Computed values

CoGaBrCl4 (P-1) by r²SCAN+U+rVV10 -> field gradient Vzz (Co) 3.75 ×10²¹ V/m², field gradient's asymmetry (Co) 0.21, quadrupole coupling size (Co) 38.1 MHz, highest NQR line (Co) 8.13 MHz, field gradient Vzz (Ga) -7.51 ×10²¹ V/m², field gradient's asymmetry (Ga) 0.60
hexagonal Ti2TaGaC2 (No. 194) by DFT-r2SCAN -> field gradient Vzz (C) 0.35 ×10²¹ V/m², field gradient's asymmetry (C) 0.00
tetragonal AgSb2F11 (No. 140) by DFT-r2SCAN -> field gradient Vzz (Ag) 2.10 ×10²¹ V/m², field gradient's asymmetry (Ag) 0.00, field gradient Vzz (Sb) 10.9 ×10²¹ V/m², field gradient's asymmetry (Sb) 0.03, quadrupole coupling size (Sb) 144 MHz, highest NQR line (Sb) 43.1 MHz
tetragonal HfZr2Ni4Bi4 (No. 121) by DFT-r2SCAN -> field gradient Vzz (Hf) -3.68 ×10²¹ V/m², field gradient's asymmetry (Hf) 0.00, quadrupole coupling size (Hf) 300 MHz, highest NQR line (Hf) 64.3 MHz, field gradient Vzz (Zr) -0.82 ×10²¹ V/m², field gradient's asymmetry (Zr) 0.00